Task: estimate the r2SCAN+rVV10 result for the reaction HfCp(NMe2)3 → C11H22HfN3* + H* (by C-H scission; HfCp(NMe2)3 = (cyclopentadienyl)tris(dimethylamido)hafnium) at a full inhibitor layer of CF3COOH (bound by CF3COOH → C2OF3* + O* + ½ H2; 3.4 per nm²), less one molecule per cell, on pristine W(110) (1.48 nm² of surface per supercell).
Answer: QTAIM charge of the reacting W atom at the transition state 0.46 e, QTAIM charge of the reacting C atom at the transition state 0.51 e and QTAIM charge of the reacting H atom at the transition state -0.23 e